crystal	case	functional	remark	thickness below which it is more stable than the monoclinic (P21/c) phase (at that phase's density) [nm]
a free film of non-polar orthorhombic (Pbcn) HfO2	with water at a chemical potential of -1.0 eV from a free molecule's energy at 0 K, from bulk and surface energies alone	r²SCAN on r²SCAN+rVV10 geometries	the same calculation in r2SCAN+rVV10 missed its lab check; rough under about 2 nm	0.68